DFT results

AlInMgO4 (R3m, rhombohedral), neutral V_O (next to 3 Al), 28-site supercell, all Δμ = 0 relative to the elemental phases | MACE-MPA-0 (machine-learned potential) | formation energy: 6.85 eV
HgMg3S3Se (Pm, monoclinic), neutral V_Se, 32-site supercell, all Δμ = 0 relative to the elemental phases | revTPSS (remark: doubtful: it includes the strain energy of another functional's geometry) | formation energy: 1.28 eV
ScInO3 (R32), neutral In vacancy, 40-atom cell, from the pure elements | PET-OMat-S (machine-learned potential) | formation energy: 7.74 eV
chromium(III) tantalate (CrTaO4) (Cmmm, orthorhombic), neutral V_Ta, 24-site supercell, all Δμ = 0 relative to the elemental phases | DFT (PBEsol) | formation energy: 8.35 eV